Computed values

crystal  space group  system  method  remark  result
tetragonal V2Pt3Zn  P4/mmm, #123  (110) surface, 7.7 Å thick  BEEF-vdW  -  work function Φ 4.95 eV
tetragonal ScAlGe  P4/nmm, #129  (100) surface, 15.4 Å thick  DFT (r2SCAN)  -  work function Φ 3.90 eV
tetragonal RbCuCl3 (rubidium copper trichloride)  I4/mmm, #139  neutral Cl_Cu center (4-fold site), 30-atom supercell  r2SCAN+D3(BJ)-ATM  doubtful: the cells may be in different spin or electronic states, so their differences needn't come from the stated change  calculated largest energy gap near the Fermi level 1.681 eV; calculated ε(lowest unoccupied) − ε(highest occupied) 0.159 eV
rhombohedral Ba5La3S8  R-3m, #166  -  r2SCAN+D3(BJ)-ATM  -  electronic density of states near the Fermi level (within about 0.4 eV) 0.339 states/eV per atom
Cu7Au  P-6m2  -  EAM (force field)  -  polycrystalline transverse sound velocity 2.005 km s⁻¹; elastic-constant Debye temperature TD 291.3 K
monoclinic ZnWO4 (zinc tungstate)  P2/c, #13  Sc_Zn center, 25% Sc substitution  AM05  doubtful  net spin magnetic moment per cell 0.411 Bohr magnetons; highest spin magnetic moment among all atomic sites 0.123 Bohr magnetons
triclinic BiBr (bismuth monobromide)  P-1, #2  -  rVV10  -  calculated ε(lowest unoccupied) − ε(highest occupied) 0.190 eV
Y5InTe4  -  (001) film, thickness: approx. 9 Å, indexing: ordered cell  DFT (PBEsol)  -  calculated band gap 0.00 eV
Rb2NaRuF6  Fm-3m  neutral F vacancy, 30-atom cell, from the pure elements  DFT (PBEsol)  -  formation energy E_f 4.80 eV
tetragonal TaRuRh2  P4/mmm, #123  neutral Rh_Ta center, 32-atom supercell, referenced to the pure elements  r2SCAN+SOC  doubtful: it includes the strain energy of another functional's geometry  formation energy E_f 2.73 eV
orthorhombic Fr4AuCl3  Cmmm, #65  -  hybrid DFT (HSE06)  -  calculated largest energy gap near the Fermi level 3.615 eV; calculated ε(lowest unoccupied) − ε(highest occupied) 3.615 eV
Mg6YAg4  P-6m2  Au substituting for Mg (4-fold site), 1 in 18  GAM  doubtful: it includes the strain energy of another functional's geometry  substitutional energy -0.31 eV
Sr2SnO4  Cmce  K substituting for Sr, 1 in 8  DFT (LDA)  -  net spin magnetic moment per cell 0.998 Bohr magnetons; highest spin magnetic moment among all atomic sites 0.439 Bohr magnetons
tetragonal Zr4NbGa3  I4/mcm, #140  -  PET-OMat-S (machine-learned potential)  -  V/N 19.5 A^3/atom
CuRh2O4  I41/amd  S substituting for O, 1 in 16  DFT (r2SCAN)  -  cell parameter a 6.134 Å; c-axis lattice parameter 8.404 Å; ⟨dNN⟩ (dopant site, 4-fold coordination) 2.191 Å; relative change in volume per atom 2.743 %
monoclinic Zr2ZnPd8Ag  Cm, #8  dopants on nearby sites  DFT (PBEsol)  doubtful: the result may have an error that comes from the set-up or the analysis  pair association energy (negative favors association) -0.160 eV
FrTl2In  P21/m  neutral In vacancy, 32-atom cell, from the pure elements  PET-MAD-S 1.6 (machine-learned potential)  -  formation energy E_f 0.48 eV
monoclinic ordered HgSe0.75S0.25  Cm, #8  -  DFT (PBEsol)  -  E_f -0.20 eV atom⁻¹
FeRuP2  C2  -  DFT (PBEsol)  -  bulk modulus B 220 GPa
tetragonal Ti5In2Sb  I4/mmm, #139  (100) surface, 6.2 Å thick  WC  -  work function Φ 3.78 eV
rhombohedral Sr2AsI  R-3m, #166  (11-20) surface, 4.6 Å thick  hybrid DFT (HSE06)  -  surface energy per unit area 0.53 J m-2
D024 TiNi3  -  (0001) surface, 6.2 Å thick  DFT (PBEsol)  -  work function Φ 5.07 eV
tetragonal HgSnAs2  I-42d, #122  In_Sn center, 1 out of 8  hybrid DFT (HSE06)  doubtful: it includes the strain energy of another functional's geometry  substitutional energy 0.22 eV
trigonal Ta2W2S3Se5  P3m1, #156  neutral V_Se center (site 1 of 5), 48-atom supercell, referenced to the pure elements  hybrid DFT (HSE06)  doubtful: it includes the strain energy of another functional's geometry  formation energy E_f 3.51 eV